Q: What does GLLB-SC give for C4H5N3O2 (P1) (external pressure of 6 GPa)?
A: The electron band mass is 2.34 mₑ.

Task: estimate the SCAN result for PbCdS2 (I-42d).
Answer: theoretical band gap 1.73 eV

Q: What does hybrid DFT (HSE06) give for Na2LiAu3C6 (R32) (remark: doubtful: two programs disagree under PBEsol)?
A: The c-axis lattice parameter is 15.58 angstrom.

Task: estimate the HISS result for HfZrCu2Ga2 (P-6m2) (P-6m2 configuration, 25% heteroatomic pairs).
Answer: D(E) averaged from about 0.4 eV below to about 0.4 eV above E_F 0.341 states/eV per atom

Q: What does DFT (PBEsol) give for Ba3OsSb2O6 (P-3m1)?
A: The D(E) averaged from about 0.4 eV below to about 0.4 eV above E_F is 0.446 states/eV per atom.

Task: estimate the DFT (r2SCAN) result for ZnO2 (Fm-3m).
Answer: mean atomic volume 9.7 Å^3/atom

Q: What does OFR2 give for Hf2V3Rh (R-3m)?
A: The mean atomic volume is 15.9 Å^3/atom.

Q: What does SevenNet-l3i5 (machine-learned potential) give for TiAu2In (P4/mmm) (remark: doubtful: it relaxed to a cell whose proportions differ from the given one's by over 8%)?
A: The E_form is -0.36 eV/atom.

Task: estimate the SG4 result for AgZn2InSe4 (Pm).
Answer: frequency of the lowest Γ-point optical mode (negative values denote imaginary frequencies) 13.58 cm^-1

Task: estimate the DFT (PBEsol) result for ZrBi2Sb (Cmc21).
Answer: B_0 74 GPa

Q: What does DFT (r2SCAN) give for HfN (P63/mmc) (-2.25% [0001] uniaxial strain, lateral dimensions fixed) (remark: doubtful)?
A: The ⟨v_F⟩ is 5.218 10⁵ m/s.

Q: What does TM give for NiAgPd2In2 (P3m1) (+1% (11-20) biaxial strain)?
A: The D(E) averaged from about 0.2 eV below to about 0.2 eV above E_F is 0.457 states/eV per atom.

Q: What does r2SCAN+rVV10 give for Ru2AgCu5 (P3m1) (remark: doubtful: it includes the strain energy of another functional's geometry)?
A: The E_form is 0.25 eV/atom.

Q: What does DFT (r2SCAN) give for MgZn3STe3 (Amm2)?
A: The theoretical band gap is 0.96 eV.

Task: estimate the DFT (LDA) result for LaLiCu2Ni2 (P-3m1) (+2% (10-10) biaxial strain).
Answer: D(E) averaged from about 0.2 eV below to about 0.2 eV above E_F 0.553 states/eV per atom

Q: What does PBEsol+DMFT give for Fe2PtAu3Ir2 (Pmmm)?
A: The maximum PM-phase persistent d-shell moment is 2.780 μ_B and the largest instantaneous d-shell magnetic moment is 2.943 μ_B.